## surface decomposition of Al(C2H5)2F* to Al(C2H5)2* + F* on the Al termination of NiAl(100)
rev-vdW-DF2 results
length of the breaking Al-F bond in the transition state: 2.90 angstrom
modulus of the imaginary harmonic frequency of the transition structure on a rigid slab: 78 cm^-1
q_Bader(ads) at the TS: -1.50 e
ZPVE correction to the forward barrier height: -0.03 eV